| Formula | System | Functional | Remark | Result |
|---|---|---|---|---|
| acetylacetone (enol) adsorbed on amorphous SiO2 with 4.1 OH per nm² | coverage 0.69 per nm², intact | CCSD(T)-corrected RPA+rSE//r2SCAN+rVV10 | this method missed its lab check; one small patch, and a learned potential made the glass; the surface is metastable, as it has a lower form | adsorption energy (negative if bound) -1.03 eV |
| GaMe3 adsorbed on Si(100)-(2×1), with one H on each dimer atom | coverage 0.85 per nm², intact | r2SCAN+rVV10 | not checked against measurements; at best metastable, as a reacted form is lower in r2SCAN+rVV10 | adsorption energy (negative if bound) -0.47 eV |
| aminated m-HfO2(001) (3.8 bridging NH2, 3.8 bridging OH per nm²) with adsorbed TiCl4 | coverage 0.95 per nm², intact | ωB97M-V//r2SCAN+rVV10 | not checked against measurements; the surface is metastable, as it has a lower form | adsorption energy (negative if bound) -2.04 eV |
| SiMe3(NMe2) adsorbed on amorphous Al2O3 with 7.2 OH per nm² | coverage 0.90 per nm², intact | HSE06-D3//r2SCAN+rVV10 | not checked against measurements; one small patch, and a learned potential made the glass; the surface is metastable, as it has a lower form | adsorption energy (negative if bound) -1.15 eV |
| Ru(0001) with adsorbed CH2CCH2 | - | r2SCAN+rVV10//rev-vdW-DF2 | the same calculation in rev-vdW-DF2 missed its lab check | adsorption energy E_ads (negative = bound) -2.88 eV; ΔEf [CH4(g)/H2(g) reference] 2.32 eV |